Sc2AsSb (space group P4/mmm), (110) slab, 11.2 Å thin film by WC (remark: doubtful: it includes the strain energy of another functional's geometry) → E_surf 0.65 J/m²